First-principles data

Within r2SCAN molecular dynamics, the recoil ejection of F from the surface of AlN(0001), with NH2 on three in four of the top Al atoms and NH3 on the rest, then modified (NH2 replaced by F: 1.0 per nm²) (kick along the outward normal to the F atom, which has 1 F-Al bond to the surface and lies 0.80 Å below the highest atom, 1.00 nm² cell at 0 K, one trajectory after a recoil of 9.106 eV) is found to have a height of the F atom above its initial position at 47.51 fs of 3.58 angstrom and a height of the F atom above its initial position at 54.99 fs of 4.02 angstrom. The recoil ejection of F from the surface of clean Mo(100) surface after addition of 2.5 F/nm² (kick along the outward normal to the F atom, which has 2 F-Mo bonds to the surface and is outermost, 0.79 nm² cell at 0 K, one trajectory after a recoil of 5.9 eV) was studied in r2SCAN molecular dynamics (remark: the fragment may still share charge with the slab where its flight was stopped), where its height of the F atom above its initial position at 7.17 fs equals 0.54 angstrom, its height of the F atom above its initial position at 15.37 fs equals 1.07 angstrom, its height of the F atom above its initial position at 23.37 fs equals 1.51 angstrom, its height of the F atom above its initial position at 34.65 fs equals 2.04 angstrom and its height of the F atom above its initial position at 47.72 fs equals 2.58 angstrom.